{"compound": "Ca4Pt2AgAu", "space_group": "R-3m", "method": "r2SCAN meta-GGA", "real part of the dielectric function at 633 nm": -7.0, "imaginary dielectric function ε2(633 nm)": 14}
{"compound": "RhHf6Te2", "space_group": "P-62m, no. 189", "method": "r2SCAN meta-GGA", "real part of the dielectric function at 633 nm": -1.3, "imaginary dielectric function ε2(633 nm)": 21}
{"compound": "rock-salt ThP", "method": "r2SCAN meta-GGA", "real part of the dielectric function at 633 nm": 2.0, "imaginary dielectric function ε2(633 nm)": 2.9}
{"compound": "RhCaAs2", "space_group": "P4/nmm, no. 129", "method": "r2SCAN meta-GGA", "real part of the dielectric function at 633 nm": 0.39, "imaginary dielectric function ε2(633 nm)": 10}
{"compound": "Ru2MnTa", "space_group": "Fm-3m, no. 225", "method": "r2SCAN meta-GGA", "real part of the dielectric function at 633 nm": 13, "imaginary dielectric function ε2(633 nm)": 27}
{"compound": "In7Pt2Ca", "space_group": "I4/mmm, no. 139", "method": "r2SCAN meta-GGA", "real part of the dielectric function at 633 nm": -14, "imaginary dielectric function ε2(633 nm)": 22}
{"compound": "Ir6Zr5Sc", "space_group": "C2/m, no. 12", "method": "r2SCAN meta-GGA", "real part of the dielectric function at 633 nm": -2.0, "imaginary dielectric function ε2(633 nm)": 22}
{"compound": "Ir3Rh3Ti2", "space_group": "Pm, no. 6", "method": "r2SCAN meta-GGA", "real part of the dielectric function at 633 nm": 12, "imaginary dielectric function ε2(633 nm)": 40}
{"compound": "AsP", "space_group": "R-3m, no. 166", "method": "r2SCAN+rVV10", "real part of the dielectric function at 633 nm": 18, "imaginary dielectric function ε2(633 nm)": 15}
{"compound": "ZnPd3La2As4", "space_group": "P-4m2, no. 115", "method": "r2SCAN meta-GGA", "real part of the dielectric function at 633 nm": 5.5, "imaginary dielectric function ε2(633 nm)": 15}
{"compound": "Bi3Rh4La2", "space_group": "Cmce, no. 64", "method": "r2SCAN meta-GGA", "real part of the dielectric function at 633 nm": 2.7, "imaginary dielectric function ε2(633 nm)": 18}
{"compound": "Al2Hf2Sc", "space_group": "P4/mbm, no. 127", "method": "r2SCAN meta-GGA", "real part of the dielectric function at 633 nm": -0.14, "imaginary dielectric function ε2(633 nm)": 12}